First-principles data

Within transition-state theory on r²SCAN+rVV10, the reaction HfI4 → HfI4* (between the inhibitors) at a full inhibitor layer of pyridine (bound by pyridine → C5H4N* + ½ H2; 4.7 per nm²), less one molecule per cell, on W(110) (clean surface) (1.48 nm² supercell, gas pressure 10 Pa) (remark: not checked against measurements; from a constrained structure, not a true saddle; the inhibitors move aside, over an unknown barrier; the top may be a constrained point on the way into the layer; with estimated vibrations) is found to have a log10 of the forward prefactor in s⁻¹ at 250 °C, with the adsorbed state as the initial state of 13.1.